formula & space group & theory & lowest ω_opt(Γ) (< 0 if imaginary) [cm⁻¹] \\
\hline
TaW2C2 & Immm & PBEsol & 129.8 \\
CHf2N2W2 & Imm2 & PBEsol & 84.02 \\
FrScTe2 & P63/mmc & SG4 & 31.86 \\
Cu2LaO2Te2Y & P4mm & PBEsol & 42.26 \\